With DFT (PBEsol), we obtain for the (010) facet of ordered Ge₀.₅Si₀.₅O₂ (Cmmm, #65) (slab thickness = 9.2 Å) a calculated energy band gap of 2.07 eV.

Calculations on the (010) surface of Cd2SnO4 (Pbam) (14.9 Å film) with DFT (PBEsol) yield an E_surf of 0.96 J m⁻².

With DFT (PBE), we obtain for the (110) facet of chalcopyrite CuInSe₂ (slab thickness = 8.2 Å) (remark: doubtful: it includes the strain energy of another functional's geometry) an E_surf of 0.31 J m⁻².

With DFT-LDA, we obtain for an ultrathin sheet of 2H-TaS₂ (P6₃/mmc, #194) (N = 2 layers) an electronic density of states near the Fermi level (within about 0.2 eV) of 0.746 states/eV per atom.

Calculations on a neutral vacant cobalt site in CoNi₂Si₆ (C2/m, #12) (36-atom cell, μ_i = μ_i(pure element)) with r2SCAN meta-GGA yield an E_f of 3.41 eV.

With DFT (PBEsol), we obtain for ordered Sn₀.₅Ge₀.₅ (P3̄m1, #164) an electronic density of states near the Fermi level (within about 0.4 eV) of 0.087 states/eV per atom.

Calculations on ThGeO4 (I41/amd) with r2SCAN meta-GGA yield a calculated energy band gap of 4.71 eV.

Calculations on the (111) facet of frankdicksonite (BaF₂) (slab thickness = 10.9 Å) with HSE06 hybrid DFT yield an electron affinity χ of 1.02 eV.